First-principles data

compound; method; remark; result
WS2 grown in a hydrogen ambient (10^−3.5 bar, 1100 °C, anion share 0.3) with Nb at a doping level of 10^20.5 cm⁻³ and given a post-growth anneal at 425 °C; our DFT code (r2SCAN); hydrogen from H2 or its compound with the anion, whichever gives it the lower chemical potential; "log₁₀ of the hole density in cm⁻³ 20.50; solid solubility as log10(atoms/cm³) 20.57; supersaturation (μ − μ_sat) -0.0495 eV"
WSe2 with 10^20.7 niobium dopant atoms per cubic centimetre, synthesized at 1100 °C with the anion share set to 0.92; VASP (PBEsol with hybrid band edges); -; "log₁₀ of the hole density in cm⁻³ 20.70; thermal ionisation energy of the acceptor 0.139 eV; supersaturation (μ − μ_sat) 0.0519 eV"
diamond (C) crystal grown at a temperature of 1700 °C with 10^19.7 boron atoms per cubic centimeter; HSE (25% exact exchange, 33% in cubic BN) defect energies in mass action; -; "log₁₀ of the hole density in cm⁻³ 18.20; solid solubility as log10(atoms/cm³) 19.82; supersaturation (μ − μ_sat) -0.0899 eV"
BAs with 10^18 beryllium dopant atoms per cubic centimetre, synthesized at 900 °C with the anion share set to 1; HSE (25% exact exchange, 33% in cubic BN) defect energies in mass action; -; "log₁₀ of the hole density in cm⁻³ 17.84; solid solubility as log10(atoms/cm³) 18.97; supersaturation (μ − μ_sat) -0.456 eV"
crystal of SnSe grown under hydrogen at 10^−3 bar, anion share 1 and a temperature of 400 °C, with sodium doping of 10^19.8 per cm³; VASP (PBEsol with hybrid band edges); -; "log₁₀ of the hole density in cm⁻³ 19.80; thermal ionisation energy of the acceptor 0.00163 eV; common logarithm of the compensating charge per cubic centimetre 15.27; supersaturation (μ − μ_sat) 0.00548 eV"
GaAs with 10^18.85 beryllium dopant atoms per cubic centimetre, synthesized at 1000 °C with the anion share set to 0; our DFT code (r2SCAN); -; "log₁₀ of the hole density in cm⁻³ 18.85; solid solubility as log10(atoms/cm³) 20.04; supersaturation (μ − μ_sat) -0.589 eV"
hexagonal 4H-SiC with Al at a doping level of 10^20.2 cm⁻³ (growth conditions: 2200 °C, anion share 1); VASP (PBEsol with hybrid band edges); -; "log₁₀ of the hole density in cm⁻³ 17.84; thermal ionisation energy of the acceptor 0.354 eV; supersaturation (μ − μ_sat) -0.126 eV"
GaSb with 10^18 zinc dopant atoms per cubic centimetre, synthesized at 700 °C with the anion share set to 1; VASP (PBEsol); -; "log₁₀ of the hole density in cm⁻³ 19.17; common logarithm of the compensating charge per cubic centimetre 14.47; supersaturation (μ − μ_sat) -1.12 eV"